Computed values

According to PBEsol, Ni$_4$CdGa$_3$Pb [P4/nmm] has a magnetic moment of 0.00 μ_B/atom. At the HSE06 level, Cd$_3$BeO$_4$ [Pmn2$_1$] shows a computed band gap of 1.85 eV. At the PET-MAD, on structures that it relaxed and DFT didn't level, a (010)-oriented surface of K1 O4 Ti2 [Pmmn] (remark: on (010), next to K and Ti) shows a H$_2$ dissociation barrier starting from the gas-phase molecule, with energies and relaxed structures from a machine-learned interatomic potential of 1.78 eV, a ΔE‡(H$_2$* dissociation, MLIP//MLIP) of 1.91 eV, an E$_{TS}$ for H$_2$ dissociation (relaxed and evaluated with an ML potential) of 1.78 eV and a H$_2$ dissociation final-state energy E$_{FS}$ (adjacent fragments, ML potential energies and geometries) of 1.15 eV. At the r2SCAN level, the (010) surface of NaAgAl2O4 [Pc] shows a γ$_{surf}$ of 1.28 J/m^2. According to RPBE against the same mixture relaxed again, Ir$_2$PtGe$_7$ [I4/mmm] (compare: mixture) has a RPBE energy relative to the mixture of competing phases of 37 meV per atom. According to r2SCAN+rVV10, AgInAl$_2$As$_2$S$_2$ [P$\bar{4}$m2] has a formation energy per atom of -0.63 eV per atom. According to r2SCAN+rVV10, Cu2 Hg1 Sn1 Te4 [Pmn2$_1$] has a weighted surface energy γ̄ (Wulff shape) of 0.38 J/m^2, a Wulff area ratio A$_{hkl}$/A$_{total}$ for the dominant form of 44 %, a flatness of the equilibrium crystal shape of 1.3, an elongation of the Wulff polyhedron of 1.24, an equilibrium morphology sphericity of 0.90 and a formation energy at a particle size of 5 nm of -0.063 eV per atom. According to r2SCAN, BaW$_{24}$Al$_4$B$_{24}$As$_2$ [P$\bar{4}$2m] has a mass density of 13.08 g/cm3, a crystal binding energy relative to isolated atoms of 6.96 eV per atom and a DOS at the Fermi level of 0.276 per eV per atom.